First-principles data

zinc-blende GaAs (F-43m), O on As's site next to a vacancy of Ga, net spin 1 μB at charge -1 and 0 μB at charge -2
functional: HISS + one-dimensional multiphonon theory with HSE06 coupling
remark: from an extrapolated curve; other routes probably dominate; such values missed their lab check badly, and real capture can be far faster
direct multiphonon electron capture cross-section at 300 K, charge state -1: 1.1e-21 cm²

wurtzite GaN (P6_3mc, #186), phosphorus-gallium pair (P_N–Ga_i), net spin moment: 0 μB for charge +3, 1 μB for charge +2, metastable defect configuration for charge +3
functional: r2SCAN + one-dimensional multiphonon theory with HSE06 coupling
remark: one charge is never the lowest (negative U); from an extrapolated curve; other routes probably dominate; such values missed their lab check badly, and real capture can be far faster
direct multiphonon electron capture cross-section at 300 K, charge state +3: 5.7e-14 cm²

InGaZnO4 (P2/m), Al on Zn's site next to a vacancy of Ga, with its cations ordered, net spin 1 μB at charge +1 and 0 μB at charge 0
functional: r2SCAN + one-dimensional multiphonon theory with HSE06 coupling
remark: one charge is never the lowest (negative U); the spin is unsure; from an extrapolated curve; other routes probably dominate; such values missed their lab check badly, and real capture can be far faster
direct multiphonon hole capture cross-section at 300 K, charge state 0: 3.6e-16 cm²

diamond cubic Si (Fd-3m), Au on Si's site next to S on Si's site, net spin 1 μB at charge 0 and 0 μB at charge -1
functional: r2SCAN + one-dimensional multiphonon theory with HSE06 coupling
remark: such values missed their lab check badly, and real capture can be far faster
direct multiphonon electron capture cross-section at 300 K, charge state 0: 2.9e-16 cm²

A-La2O3, nitrogen-for-oxygen substitution, net spin moment: 1 μB for charge +4, 2 μB for charge +3, metastable defect configuration for charge +4
functional: HSE06 + one-dimensional multiphonon theory
remark: may be a broken-symmetry spin state; one charge is never the lowest (negative U); the carrier changes its orbital on the way; the host also self-traps holes; other routes probably dominate; the repulsion is overstated; such values missed their lab check badly, and real capture can be far faster
direct multiphonon hole capture cross-section at 300 K, charge state +3: 5.5e-24 cm²
direct multiphonon hole capture cross-section at 450 K, charge state +3: 1.3e-22 cm²
hole trapping coefficient at 300 K via direct multiphonon emission, trap charge state +3 prior to capture: 4.3e-17 cm³/s
local Arrhenius activation energy of the cross-section for capturing a hole at charge +3, near 300 K: 0.23 eV

zircon (O4SiZr), phosphorus-for-silicon substitution, μ_tot(q = +1) = 0 μB, μ_tot(q = 0) = 1 μB
functional: HISS + one-dimensional multiphonon theory with HSE06 coupling
remark: one charge is never the lowest (negative U); the carrier changes its orbital on the way; from an extrapolated curve; near or past the s-wave limit, so it only shows fast capture; such values missed their lab check badly, and real capture can be far faster
direct multiphonon electron capture cross-section at 300 K, charge state +1: 3.5e-13 cm²

ferroelectric orthorhombic HfO2, strontium-for-hafnium substitution, μ_tot(q = +1) = 1 μB, μ_tot(q = 0) = 0 μB
functional: HSE06 + one-dimensional multiphonon theory
remark: the same atoms are lower as another defect; from an extrapolated curve; near or past the s-wave limit, so it only shows fast capture; such values missed their lab check badly, and real capture can be far faster
direct multiphonon hole capture cross-section at 300 K, charge state 0: 5.7e-15 cm²
direct multiphonon hole capture cross-section at 150 K, charge state 0: 5.7e-15 cm²
direct multiphonon hole capture cross-section at 450 K, charge state 0: 5.7e-15 cm²
hole trapping coefficient at 300 K via direct multiphonon emission, trap charge state 0 prior to capture: 3.6e-08 cm³/s
local Arrhenius activation energy of the cross-section for capturing a hole at charge 0, near 300 K: 0.00 eV

sapphire (Al2O3), platinum-for-aluminum substitution, μ_tot(q = +1) = 0 μB, μ_tot(q = 0) = 1 μB
functional: r2SCAN + one-dimensional multiphonon theory with HSE06 coupling
remark: the carrier changes its orbital on the way; such values missed their lab check badly, and real capture can be far faster
direct multiphonon hole capture cross-section at 300 K, charge state 0: 1.3e-21 cm²

wurtzite AlN (P63mc), Mg on Al's site next to interstitial H, net spin 1 μB at charge -1 and 0 μB at charge -2
functional: r2SCAN + one-dimensional multiphonon theory with HSE06 coupling
remark: one charge is never the lowest (negative U); the pair isn't bound at some charges; from an extrapolated curve; other routes probably dominate; depends on where the coupling is taken; such values missed their lab check badly, and real capture can be far faster
direct multiphonon hole capture cross-section at 300 K, charge state -2: 2.1e-19 cm²

HfO4Zr (Pc, #7), sulfur-for-oxygen substitution, O position, neighbour shell 2 Hf + 1 Zr averaging 2.11 Å, spin moment 0 μB at q = +2, 1 μB at q = +1, metastable at q = +1
functional: HISS + one-dimensional multiphonon theory with HSE06 coupling
remark: a lower electronic state was found; one charge is never the lowest (negative U); the carrier changes its orbital on the way; one vibration describes it poorly; from an extrapolated curve; other routes probably dominate; such values missed their lab check badly, and real capture can be far faster
direct multiphonon electron capture cross-section at 300 K, charge state +2: 6.2e-15 cm²

α-quartz O2Si (P3_221, #154), carbon-copper pair (C_O–Cu_i), net spin moment: 1 μB for charge -2, 0 μB for charge -3, metastable defect configuration for charge -3
functional: DD-r2SCAN + one-dimensional multiphonon theory with HSE06 coupling
remark: one charge is never the lowest (negative U); an unsure charge correction; the repulsion is overstated; such values missed their lab check badly, and real capture can be far faster
direct multiphonon electron capture cross-section at 300 K, charge state -2: 2.4e-22 cm²

monoclinic Ga2O3, lead-for-gallium substitution, Ga sublattice position coordinated by 6 O atoms, mean separation 2.00 Å, total spin magnetization 1 μB (charge state 0), 0 μB (charge state -1)
functional: r2SCAN + one-dimensional multiphonon theory with HSE06 coupling
remark: one charge is never the lowest (negative U); the host also self-traps holes; other routes probably dominate; such values missed their lab check badly, and real capture can be far faster
direct multiphonon hole capture cross-section at 300 K, charge state -1: 6.6e-22 cm²

4H-CSi, magnesium-carbon pair (Mg_Si–C_i), Si site with quasi-cubic stacking, spin magnetic moments of 1 μB in the +1 charge state and 0 μB in the 0 charge state, with the 0 state in a metastable atomic configuration
functional: DD-r2SCAN + one-dimensional multiphonon theory with HSE06 coupling
remark: it has rearranged away from the named sites; other routes probably dominate; such values missed their lab check badly, and real capture can be far faster
direct multiphonon electron capture cross-section at 300 K, charge state +1: 4.3e-22 cm²

cubic O3Y2 (Ia-3, #206), bismuth-for-yttrium substitution, Y sublattice position coordinated by 6 O atoms, mean separation 2.28 Å, total spin magnetization 0 μB (charge state +2), 1 μB (charge state +1)
functional: r2SCAN + one-dimensional multiphonon theory with HSE06 coupling
remark: one charge is never the lowest (negative U); the host also self-traps holes; such values missed their lab check badly, and real capture can be far faster
direct multiphonon hole capture cross-section at 300 K, charge state +1: 5.2e-20 cm²

bixbyite In2O3 (Ia-3), Zn on In's site next to a vacancy of In, on the In site with 6 O neighbours at a mean 2.18 Å and the In site with 6 O neighbours at a mean 2.19 Å, net spin 4 μB at charge +2 and 3 μB at charge +1
functional: HISS + one-dimensional multiphonon theory with HSE06 coupling
remark: the same atoms are lower as another defect; the spin is unsure; from an extrapolated curve; other routes probably dominate; such values missed their lab check badly, and real capture can be far faster
direct multiphonon electron capture cross-section at 300 K, charge state +2: 1.7e-18 cm²

zinc-blende SZn (F-43m, #216), titanium-for-zinc substitution, μ_tot(q = +1) = 1 μB, μ_tot(q = 0) = 2 μB
functional: HSE06 + one-dimensional multiphonon theory
remark: other routes probably dominate; such values missed their lab check badly, and real capture can be far faster
direct multiphonon electron capture cross-section at 300 K, charge state +1: 1.9e-24 cm²
direct multiphonon electron capture cross-section at 450 K, charge state +1: 8.2e-23 cm²
electron capture coefficient Cn at 300 K by direct multiphonon capture, initial charge state +1: 4.9e-17 cm³/s